First-principles data

We ran DFT (r2SCAN) on Ti$_3$Pd$_5$ (space group P4/mmm) and found that its G is 48 GPa and its Young's modulus E is 131 GPa.